| Compound | System | Method | Remark | Result |
|---|---|---|---|---|
| CH₃OH* → CH₂OH* + H* on Mo(321) precovered with 3.0 (CH₃)₃CN/nm² | cell cross-section 1.67 nm^2 | rev-vdW-DF2 | this method missed its lab check on clean surfaces' barriers; the layer has a lower arrangement that the search missed; the layer rearranges into a higher form than its reference, and a lower one may exist; the search may have missed a lower arrangement of the layer | intrinsic activation energy of the surface step, from the adsorbed reactant 0.85 eV; reverse activation barrier from the separately adsorbed products 1.64 eV |
| reaction Ni(Me-amd)* → Ni* + Me-amd* on Al-terminated Ni2Al3(10-11) | Me-amd: N,N'-dimethylacetamidinate | RPBE//rev-vdW-DF2 | - | intrinsic activation energy of the surface step, from the adsorbed reactant 0.52 eV |
| reaction CNH* → NH* + C* on Al-terminated D023-ZrAl3(110) | - | rev-vdW-DF2 | this method missed its lab check | intrinsic activation energy of the surface step, from the adsorbed reactant 0.54 eV |
| the reaction Rh(acac)(CO)2* → Rh(CH3C(O)CHC(CH2)O)(CO)2* + H* on Rh(211) precovered with 11.2 H per nm² | 1.78 nm² cell, acac: acetylacetonate | optB88-vdW//rev-vdW-DF2 | the same calculation in rev-vdW-DF2 missed its lab check on clean surfaces' barriers; the barrier may be too high, as the path starts above the reactants' lowest state | intrinsic activation energy of the surface step, from the adsorbed reactant 0.94 eV; transition-state level on the energy profile, with the gas-phase reactant as zero -1.91 eV; ΔETS relative to the clean surface (gas-phase reference for both) 1.49 eV |
| reaction Ni(CH2CHCH2)(Cp)* → Ni(cyclo[CCHCHCHCH])(CH2CHCH2)* + H* on Ni/Si-terminated NiSi(010) (axes b < a < c) | - | optB88-vdW//rev-vdW-DF2 | the same calculation in rev-vdW-DF2 missed its lab check; the barrier may be far too high, as the path may not begin at the reactant's lowest pose | intrinsic activation energy of the surface step, from the adsorbed reactant 1.20 eV; transition-state level on the energy profile, with the gas-phase reactant as zero -1.37 eV |
| reaction MoH2(NH3)Cp2* → MoH(NH3)Cp2* + H* on Mo/N-terminated β-Mo2N(001) | - | RPBE//rev-vdW-DF2 | an adsorbate's ring lies on the surface, and has nearly left its metal; the barrier may be far too high, as the path may not begin at the reactant's lowest pose | intrinsic activation energy of the surface step, from the adsorbed reactant 0.61 eV |
| the reaction CoCp(CO)2* → Co(cyclo[CCHCHCHCH])(CO)2* + H* on Si-terminated CoSi2(111) precovered with 2.7 N(CH3)2 per nm² | 1.49 nm² cell | RPBE//rev-vdW-DF2 | the reactant is unbound in this method, so this means little | intrinsic activation energy of the surface step, from the adsorbed reactant 1.34 eV |
| reaction Al(Me-amd)(C₂H₅)₂* → Al(C₂H₅)₂* + Me-amd* on Al-terminated NiAl(100) | Me-amd: N,N'-dimethylacetamidinate | RPBE//rev-vdW-DF2 | a bond is so stretched that an adsorbate may be little more than its pieces | intrinsic activation energy of the surface step, from the adsorbed reactant 0.60 eV |